r²SCAN gives CsSr2AtO6 [R3] a first-neighbor distance r(At–O) of 2.01 angstrom, a first-neighbor distance r(Sr–O) of 2.42 angstrom and a first-neighbor distance r(Cs–O) of 2.82 angstrom.